DFT results

| formula | symmetry | functional | result |
|---|---|---|---|
| Si$_{34}$B$_2$C$_{35}$O | Pmm2 | the study of doping limits (r2SCAN, against HSE06's band edges) | E$_F$ − E$_V$ at the p-type doping limit 1.51 eV; upper limit of the Fermi level under n-type doping, measured down from the CBM -0.29 eV; doping limit (lesser of n-type and p-type) -0.29 eV |
| Ba$_6$P$_2$S$_3$ | P$\bar{3}$m1 | r2SCAN+rVV10 | modulus of elasticity in shear 19 GPa; elastic modulus 49 GPa |